Calculated properties

| Crystal | Space group | Method | Remark | E_form [eV per atom] |
|---|---|---|---|---|
| monoclinic In4SSeTe4 | No. 8 | r2SCAN+D3(BJ) | - | -0.46 |
| orthorhombic Ni5Cu2Al7 | No. 65 | OFR2 | doubtful: it includes the strain energy of another functional's geometry | -0.55 |